DFT results

We ran r2SCAN+rVV10 on Pb4SeS3 [R-3m] and found that its density is 7.75 g/cm³, its energy above competing phases is 4 meV/atom and its cohesive energy is 3.71 eV/atom.

When IrP3O9 [P-1] is calculated with DFT-HSE06, the magnetic moment is 0.00 μB per atom.

When NaAsS2 [P21/c] is calculated with r2SCANh, the magnetic moment is 0.00 μB per atom.

We ran DFT-r2SCAN on MoF3 [R-3c] and found that its calculated band gap is 2.57 eV.

We ran DFT-r2SCAN on MgPt2Ge [P6_3/mmc] and found that its calculated band gap is 0.00 eV.

When AgIn3As2Te2 [C2] is calculated with HSE06+D3, the formation energy is -0.25 eV per atom.

We ran DFT-HSE06 on orthorhombic lutetium molybdate and found that its calculated band gap is 5.49 eV.

We ran DFT-r2SCAN on the NiZnAl4(103) surface [I4_1/amd] (without spin polarization) and found that its surface energy is 1.41 J/m².